Simulation summary

Formula	Symmetry	System	Functional	Remark	Voronoi spin population of the atom [electrons]
4H-silicon carbide	-	Ru interstitial, 4H polytype, charge -1, spin 1/2, about C1 symmetry, nucleus: Si with 4 C at 1.76 to 1.90 Å, 3.81 Å from the atom with the most spin	DD-PBE0 on HSE06 geometries	-	0.009
monoclinic HfO2	P21/c	In on Hf's site next to Si on Hf's site, charge 0, spin 1/2, about C1 symmetry, nucleus: Hf with 7 O at 2.03 to 2.25 Å, 2.22 Å from the atom with the most spin	r²SCAN on HSE06 geometries	a lower, rearranged state exists	-0.013